Compound; Symmetry; Method; Result; experiment
Ba2 Co1 Cu2 Gd1 O7; Pmmm; r2SCAN+U; "density 6.92 g/cm³; energy above competing phases 18 meV/atom"; -
Ba2GeSi3O10; P21; r2SCAN+rVV10; "density 4.05 g/cm³; energy above competing phases 23 meV/atom; cohesive energy 6.19 eV/atom"; -
Mn24ZrSi7O32F16; Cm; r2SCAN+U; "density 4.11 g/cm³; energy above competing phases 21 meV/atom"; -
Ba1 Cu1 Sn3; I4mm; r2SCAN; "density 6.87 g/cm³; cohesive energy 3.56 eV/atom; states at Fermi level 0.25 per eV per atom"; -
K1 Mo3 Te3; P63/m; r2SCAN; "density 6.15 g/cm³; energy above competing phases -68 meV/atom; cohesive energy 4.10 eV/atom"; -
corundum-type dirhodium trioxide; -; r2SCAN; "density 7.97 g/cm³; energy above competing phases 7 meV/atom; cohesive energy 4.77 eV/atom"; density 8.2 g/cm³ (rhombohedral)
Ba3Al2Ge3; Cmcm; r2SCAN; "density 4.89 g/cm³; energy above competing phases 22 meV/atom; cohesive energy 3.70 eV/atom; states at Fermi level 0.18 per eV per atom"; -
ordered CaZrSn0.25Ge1.75O7; P1; r2SCAN; "density 4.43 g/cm³; energy above competing phases 28 meV/atom; cohesive energy 5.86 eV/atom"; -
Al2 Ba1 Se2 Te2; Cccm; r2SCAN+rVV10; "density 4.46 g/cm³; energy above competing phases 25 meV/atom; cohesive energy 4.14 eV/atom"; -
Ca1 Cr2 Mg28 O32 V1; Fmm2; HSE06; "density 3.77 g/cm³; energy above competing phases 47 meV/atom"; -
Co1 Ga1 V6; Pm-3; r2SCAN; "density 7.03 g/cm³; energy above competing phases 37 meV/atom; cohesive energy 4.63 eV/atom"; -
O4 Si1 V2; Fd-3m; r2SCAN; "density 4.66 g/cm³; energy above competing phases -13 meV/atom; cohesive energy 6.25 eV/atom"; -